Calculated properties

compound, system, theory, remark, "E_c,int from the path's maximum slope, forward direction [MV/cm]", "ideal coercive field from the steepest point of the switching energy profile, backward [MV/cm]"
"wurtzite Al0.75Sc0.25N doped with Si (6.25% of cation sites), charge-compensated by cation vacancies (2.08% of cation sites)", "ε = +1% (biaxial), (0001) film, Al32Sc12Si3N48 SQS supercell, collective wurtzite-to-wurtzite inversion via the layered-hexagonal geometry", DFT (PBEsol), the same calculation in r2SCAN+rVV10 missed its lab check; real films switch at far lower fields, 19.5, 20.1
polar Pca2₁ HfO2 with cation-site fractions of 12.5% Al and 6.25% W, "stress-free cell, one SQS of composition Hf26Al4W2O64, uniform +P to -P reversal, polar ↔ spacer layers", r2SCAN+rVV10, this method missed its lab check; real films switch at far lower fields, 6.7, 11.4
polar Pca2₁ ZrO2 with cation-site fractions of 3.12% Ge and 3.12% Sn, "zero stress, one Zr30GeSnO64 SQS supercell, coherent switching, oxygen moving across the cation planes, Pbcm pathway", r2SCAN meta-GGA, the same calculation in r2SCAN+rVV10 missed its lab check; real films switch at far lower fields, 15.7, 15.6
polar o-HfO2 with 6.25% of the cations replaced by Sn, "ε = -2% (biaxial), (001) film, Hf30Sn2O64 SQS supercell, uniform P reversal along the tetragonal-mediated path", r2SCAN meta-GGA, the same calculation in r2SCAN+rVV10 missed its lab check; real films switch at far lower fields, 18.5, 21.6
polar o-Hf0.5Zr0.5O2 with 6.25% of the cations replaced by Sn, "ε = 0% (biaxial), (111) film, Hf15Zr15Sn2O64 SQS supercell, uniform P reversal along the tetragonal-mediated path", r2SCAN+rVV10, this method missed its lab check; real films switch at far lower fields, 14.3, 14.5
polar Pca2₁ orthorhombic Hf0.5Zr0.5O2, "0% biaxially strained (011) film, disorder represented by a single Hf16Zr16O64 SQS, concerted polarization flip via Pbcm as the oxygens pass between cations from one side of their plane to the other", DFT (PBEsol), the same calculation in r2SCAN+rVV10 missed its lab check; real films switch at far lower fields, 16.3, 16.4
polar orthorhombic (Pca21) HfO2 with Ce on 12.5% of the cation sites, "(111) film at -2% biaxial strain, one quasi-random Hf28Ce4O64 cell, uniform polarization reversal with the polar and spacer layers swapping roles", DFT-LDA, the same calculation in r2SCAN+rVV10 missed its lab check; real films switch at far lower fields, 9.8, 7.5
polar Pca2₁ HfO2 with cation-site fractions of 6.25% La and 6.25% Nb, "uniform switching with polar-spacer interchange, (001) film, ε_biax = 0%, one quasirandom Hf28La2Nb2O64 cell", DFT (PBEsol), the same calculation in r2SCAN+rVV10 missed its lab check; real films switch at far lower fields, 14.3, 23.6
polar orthorhombic (Pca21) ZrO2 with Be on 3.12% of the cation sites and compensating vacancies on 1.56% of the O sites, "+2% biaxially strained (001) film, disorder represented by a single Zr31BeO63 SQS, concerted polarization flip via Pbcm as the oxygens pass between cations from one side of their plane to the other", r2SCAN+rVV10, this method missed its lab check; real films switch at far lower fields, 21.2, 12.2
Ca-doped wurtzite ZnO with Ca on 25% of cation sites, "ε = -3% (biaxial), (0001) film, Zn36Ca12O48 SQS supercell, collective wurtzite-to-wurtzite inversion via the layered-hexagonal geometry", r2SCAN+rVV10, this method missed its lab check; real films switch at far lower fields, 32.4, 33.5
polar Pca2₁ ZrO2 with cation-site fractions of 6.25% Sc and 3.12% W, "stress-free, one Zr29Sc2WO64 SQS, homogeneous ferroelectric reversal along the tetragonal-mediated path", DFT (PBEsol), the same calculation in r2SCAN+rVV10 missed its lab check; real films switch at far lower fields, 9.3, 10.2
wurtzite Al0.67Sc0.33N with Zn on 2.08% of the cation sites and Hf on 2.08% of the cation sites, "stress-free, one quasi-random Al30Sc16HfZnN48 cell, uniform polarization reversal through the layered hexagonal structure", DFT (PBEsol), the same calculation in r2SCAN+rVV10 missed its lab check; real films switch at far lower fields, 7.8, 6.9
polar o-HfO2 with 12.5% of the cations replaced by Ti, "ε = 0% (biaxial), (111) film, Hf28Ti4O64 SQS supercell, uniform P reversal along the tetragonal-mediated path", DFT-LDA, the same calculation in r2SCAN+rVV10 missed its lab check; the tetragonal structure is distorted; real films switch at far lower fields, 12.7, 17.8
polar orthorhombic (Pca21) Hf0.5Zr0.5O2 with Ba on 6.25% of the cation sites and W on 6.25% of the cation sites, "stress-free, one quasi-random Hf14Zr14Ba2W2O64 cell, uniform polarization reversal with the polar and spacer layers swapping roles", DFT (PBEsol), the same calculation in r2SCAN+rVV10 missed its lab check; real films switch at far lower fields, 5.1, 8.6
wz-AlN alloyed with P at an anion fraction of 2.08%, "free of stress, Al48PN47 per cell, coherent 180° polarization switching through the hexagonal layered form", r2SCAN+rVV10, this method missed its lab check; real films switch at far lower fields, 32.2, 32.3
polar orthorhombic (Pca21) HfO2 with Be on 3.12% of the cation sites and compensating vacancies on 1.56% of the O sites, "ε = 0% (biaxial), (001) film, Hf31BeO63 SQS supercell, uniform P reversal along the tetragonal-mediated path", DFT-LDA, the same calculation in r2SCAN+rVV10 missed its lab check; the tetragonal structure is distorted; real films switch at far lower fields, 12.0, 12.7
polar orthorhombic (Pca21) HfO2 with Mg on 6.25% of the cation sites and compensating vacancies on 3.12% of the O sites, "ε = +2% (biaxial), (111) film, Hf30Mg2O62 SQS supercell, uniform P reversal along the tetragonal-mediated path", r2SCAN meta-GGA, the same calculation in r2SCAN+rVV10 missed its lab check; the tetragonal structure is distorted; real films switch at far lower fields, 13.4, 17.0
HfO2 in the polar orthorhombic (Pca2₁) phase with anion-site N (3.12%) and compensating vacancies on 1.56% of the O sites, "(111) film, biaxial strain of -2%, Hf32O61N2 cell, uniform switching in which the structure passes through the tetragonal phase", r2SCAN meta-GGA, the same calculation in r2SCAN+rVV10 missed its lab check; the tetragonal structure is distorted; real films switch at far lower fields, 13.5, 8.8
substoichiometric polar Pca2_1 Hf0.75Zr0.25O2 with uncompensated oxygen vacancies occupying 6.25% of the O sublattice, "zero stress, one Hf24Zr8O60 SQS supercell, coherent switching, oxygen moving across the cation planes, Pbcm pathway", DFT-LDA, the same calculation in r2SCAN+rVV10 missed its lab check; real films switch at far lower fields, 13.5, 12.4
polar Pca2₁ ZrO2 with cation-site fractions of 6.25% La and 6.25% Nb, "+2% biaxially strained (001) film, disorder represented by a single Zr28La2Nb2O64 SQS, concerted polarization flip via Pbcm as the oxygens pass between cations from one side of their plane to the other", r2SCAN+rVV10, this method missed its lab check; real films switch at far lower fields, 13.2, 13.1
polar o-ZrO2 with 12.5% of the cations replaced by Ti, "uniform switching with polar-spacer interchange, (111) film, ε_biax = +2%, one quasirandom Zr28Ti4O64 cell", DFT (PBEsol), the same calculation in r2SCAN+rVV10 missed its lab check; the polar phase is strongly distorted; real films switch at far lower fields, 4.6, 4.5
"wurtzite Al0.75Sc0.25N doped with Hf (6.25% of cation sites), charge-compensated by cation vacancies (2.08% of cation sites)", "ε = -2% (biaxial), (0001) film, Al32Sc12Hf3N48 SQS supercell, collective wurtzite-to-wurtzite inversion via the layered-hexagonal geometry", DFT-LDA, the same calculation in r2SCAN+rVV10 missed its lab check; real films switch at far lower fields, 25.1, 24.8
"Zn and Hf co-doped wurtzite GaN (8.33% and 8.33% of cation sites, respectively)", "ε = -2% (biaxial), (0001) film, Ga40Zn4Hf4N48 SQS supercell, collective wurtzite-to-wurtzite inversion via the layered-hexagonal geometry", r2SCAN+rVV10, this method missed its lab check; real films switch at far lower fields, 44.7, 43.4
polar orthorhombic (Pca21) HfO2 with Sc on 6.25% of the cation sites and compensating vacancies on 1.56% of the O sites, "(111) film at -3% biaxial strain, one quasi-random Hf30Sc2O63 cell, uniform polarization reversal with oxygen crossing the cation planes, through Pbcm", r2SCAN meta-GGA, the same calculation in r2SCAN+rVV10 missed its lab check; real films switch at far lower fields, 18.8, 19.8